DFT results

r2SCAN meta-GGA predicts that hexagonal CuAuSb₃ [P6̄c2] has a reflectivity at 450 nm of 66 %, a reflectivity at 550 nm of 76 %, a reflectivity at 633 nm of 79 % and a reflectivity at 650 nm of 80 %.
HSE06 hybrid DFT predicts that LiInW2O8 [C2/c] has a calculated Eg of 4.6 eV.